formula; space group; case; method; remark; result
TlIBr6; P-1; fixed KIBr6 cell; RS-DDH; -; calculated smallest direct gap 3.086 eV
Ni2Mo3O8; P63mc; uniaxial [0001] strain of +2%; SOGGA; doubtful: a label or description may not fit the structure that was computed; magnetic moment per atom 0.31 μB/atom
C4Cl3CoO4Pb; R3; -; HSE06+D3; -; calculated smallest direct gap 3.548 eV
LiLa2TaO6; P21/c; -; revPBE0; -; "VRH shear modulus G 53.21 GPa; Hill Young's modulus E_H 135.4 GPa; Poisson's ratio (Voigt–Reuss–Hill average) 0.272; longitudinal wave velocity of the polycrystalline aggregate 4.902 km/s; transverse wave speed c_T in a polycrystalline solid 2.744 km/s; elastic-constant Debye temperature T_D 384.8 K"
TaRh; Pmma; -; SCAN; doubtful: it includes the strain energy of another functional's geometry; formation energy -0.54 eV per atom
In4Al2N3As3; P3m1; -; DFT (PBEsol); -; atomic volume 19.5 Å3/atom
MgRhSi2; P21/m; -; PET-OMat-S (machine-learned potential); -; "VRH shear modulus G 30.74 GPa; Hill Young's modulus E_H 84.37 GPa; Poisson's ratio (Voigt–Reuss–Hill average) 0.372; longitudinal wave velocity of the polycrystalline aggregate 5.696 km/s; transverse wave speed c_T in a polycrystalline solid 2.567 km/s; elastic-constant Debye temperature T_D 339.8 K"
PbCu3O4; Pc; -; HSE06 hybrid DFT; -; magnetic moment per atom 0.24 μB/atom
Ca4AgSnN2; Amm2; uniaxial [001] strain of +1.2%; r2SCAN meta-GGA; -; "maximum distance from Ca to its first-shell neighbors 2.515 Å; avg. transverse strain ε_T -0.262 %"
LaPtGa2; Cmmm; -; HSE06 hybrid DFT; -; calculated energy gap 0.00 eV
MoWN4; P-6m2; +2% (11-20) biaxial strain; r2SCAN meta-GGA; -; atomic volume 9.8 Å3/atom
Cd2GeS4; I-42m; -; MACE-MPA-0 (machine-learned potential); -; "single-crystal elastic constant C44 19.14 GPa; Poisson's ratio (Voigt–Reuss–Hill average) 0.322; longitudinal wave velocity of the polycrystalline aggregate 3.454 km/s; transverse wave speed c_T in a polycrystalline solid 1.770 km/s; elastic-constant Debye temperature T_D 199.0 K"
Na5InF8; R-3m; -; DFT (PBEsol); -; bulk modulus 37 GPa
Au6CdBi; Pmm2; -; PBEsol+D3(BJ); -; density of states within about 0.2 eV of the Fermi energy 0.239 states/eV per atom
Cu4Hg2SnGeTe8; Amm2; -; MACE-MPA-0 (machine-learned potential); -; "VRH shear modulus G 15.82 GPa; Hill Young's modulus E_H 42.11 GPa; Poisson's ratio (Voigt–Reuss–Hill average) 0.331; longitudinal wave velocity of the polycrystalline aggregate 3.146 km/s; transverse wave speed c_T in a polycrystalline solid 1.581 km/s; elastic-constant Debye temperature T_D 168.7 K"
HfZrPt12In2; I4/mmm; +4.5% biaxial strain in the (110) plane; HSE06 hybrid DFT; -; atomic volume 16.6 Å3/atom